Simulation summary

Task: estimate the MACE-MPA-0 (machine-learned potential) result for MnFe₂Si [Fm3̄m] (applied [110]–[001] shear of +3.6%).
Answer: minimum optical phonon frequency ω_min at the Γ point (imaginary modes negative) 188.4 cm^-1